Computed values

* underdense amorphous InGaZnO4 of density 5.24 g/cm³, O atom (neighbours Zn at 1.97 Å (which has 4 O), In at 2.07 Å (5 O), In at 2.21 Å (6 O); 2.57 Å from the defect) at interstitial H (charge 0; as H on metal; nearest metals Zn at 1.7 Å, Zn at 1.8 Å, In at 3.0 Å, Zn at 3.1 Å and Ga at 3.5 Å): HSE06 on r2SCAN geometries (remark: a learned potential made the glass; the structure isn't a minimum in HSE06; this form is never the stable one in HSE06) ¹⁷O a_iso -20.7 MHz, principal ¹⁷O HFCC (smallest in magnitude) -8.9 MHz, ¹⁷O HFC tensor principal value of intermediate magnitude -9.3 MHz, principal ¹⁷O hyperfine coupling constant of largest magnitude -43.8 MHz